{"formula": "BaZnS2", "sg": "No. 62", "xc": "r2SCAN+rVV10", "net magnetic moment [μB/atom]": 0.00}
{"formula": "LiSiB", "sg": "F-43m", "xc": "r2SCAN+rVV10", "net magnetic moment [μB/atom]": 0.00}